Computed values

Compound & Symmetry & Case & Method & Remark & Result \\
\hline
intermetallic Fe$_2$Ga & Pnma & (210) face & RPBE & - & energy of nitrogen adsorption with the revised Perdew–Burke–Ernzerhof (RPBE) functional -0.45 eV \\
barium tungsten oxide (Ba$_4$WO$_7$) & P2$_1$/c & (21$\bar{1}$) face & r2SCAN & - & surface energy σ 0.6 J/m2 \\
Be(HCO$_3$)$_2$ & P4$_1$22 & - & r2SCAN+rVV10 & - & volume per atom 10 Å³/atom \\
intermetallic Mn$_3$Rh$_2$Ir$_2$ & I4/mmm & - & r2SCAN & - & density 13.18 g/cm3; energy above the convex hull of competing phases 17 meV per atom; cohesive energy per atom 5.35 eV per atom; N(E$_F$) 0.69 per eV per atom \\
intermetallic Ta$_3$VNi$_2$ & Fmm2 & (021) face & r2SCAN & - & surface energy σ 2.9 J/m2 \\
bismuth indium oxide (Bi$_3$InO$_6$) & Ia$\bar{3}$ & - & HSE06 & - & calculated band gap 3.4 eV \\
ScNbO4 & P2/c & - & r2SCAN & - & volume per atom 13 Å³/atom \\
K3Sr16Sm5As2S22 & C2/m & neutral S vacancy, S-rich & r2SCAN+rVV10 & - & defect formation energy 5.1 eV \\
Cu11Au7Si2 & P4/mmm & (001) surface & r2SCAN & - & surface energy σ 1.0 J/m2 \\
GeSe$_2$ & P2$_1$/c & (100) face & r2SCAN+D4 & - & valence band maximum below the vacuum level 6.1 eV \\
LuZnGaO4 & P21/c & (100) surface & r2SCAN & - & surface energy σ 0.7 J/m2 \\
intermetallic CsAg & Cmcm & - & HSE06+D3 & - & formation energy per atom 0.2 eV per atom \\
CuNi$_{14}$CoTh$_{16}$N$_{32}$ & I4/m & - & r2SCAN & the magnetic order is undecided & net spin moment 0.0 Bohr magnetons per atom \\
LiSrLa$_3$ZnSb$_2$O$_{12}$ & R3 & (0001) face & r2SCAN & - & surface energy σ 0.9 J/m2 \\
wurtzite BAs & P63mc & (10-10) surface & r2SCAN & - & surface energy σ 1.2 J/m2 \\
Lu3GeC & Cmcm & - & r2SCAN & - & net spin moment 0.0 Bohr magnetons per atom \\
Fe$_4$GeAs$_3$Te$_4$ & P1 & - & r2SCAN & - & volume per atom 18 Å³/atom \\
CaSc$_7$V$_7$O$_{28}$(SO$_4$) & Fmm2 & - & HSE06 & - & net spin moment 0.0 Bohr magnetons per atom \\
thallium tantalum fluoride (TlTaF$_8$) & Cmmm & - & r2SCAN+rVV10 & - & G-modulus 21 GPa; modulus of elasticity 53 GPa \\
Th2Ru2In & P4/mbm & - & PBEsol & - & density 11.95 g/cm3; energy above the convex hull of competing phases 53 meV per atom; N(E$_F$) 0.88 per eV per atom \\
GdSc$_{22}$AlTe$_{12}$S$_{24}$ & Pmm2 & (010) face & r2SCAN+rVV10 & - & surface energy σ 0.5 J/m2 \\
CaY$_{14}$HfON$_{15}$ & P4/mmm & - & r2SCAN+D4 & - & density 6.13 g/cm3; energy above the convex hull of competing phases 19 meV per atom; N(E$_F$) 0.07 per eV per atom \\
SnPO$_4$ & P2$_1$/c & - & r2SCAN & - & formation energy per atom -2.1 eV per atom \\
MoSi$_2$N$_4$ & P6$_3$/mmc & - & r2SCAN+rVV10 & - & density 4.85 g/cm3; energy above the convex hull of competing phases -60 meV per atom; cohesive energy per atom 6.13 eV per atom \\
W$_2$SiS$_6$ & P2 & - & r2SCAN+rVV10 & - & calculated band gap 1.8 eV \\
Ba3(O2)4 & Fmmm & - & r2SCAN & - & formation energy per atom -1.6 eV per atom \\
lead iodide (PbI$_2$) & Pnnm & - & HSE06 with spin-orbit coupling where it matters, averaged at 300 K, over all directions & - & direction-averaged hole mass from HSE06 0.82 m₀ \\
Co8Rh & I4/mmm & - & r2SCAN & - & bulk modulus 210 GPa \\
YHgHf2N2 & P63/mmc & neutral N vacancy & r2SCAN & - & net moment change per monovacancy (ΔM$_{vac}$) 0.00 μB \\
CsLuO2 & P63/mmc & - & r2SCAN & - & formation energy per atom -2.9 eV per atom \\
Ba$_6$Ga$_{10}$Al$_2$O$_{23}$(O$_2$) & C2 & - & HSE06 & - & calculated band gap 5.0 eV \\
iron tungsten nitride (FeWN$_2$) & P6$_3$/mmc & - & r2SCAN & - & highest magnetic moment on any atom 3.41 μB; magnetic polarization J 1.19 T; spin polarization ratio at the Fermi energy (absolute value) 100 %; energy change from FM to the most stable non-FM ordering 17.6 meV per magnetic atom \\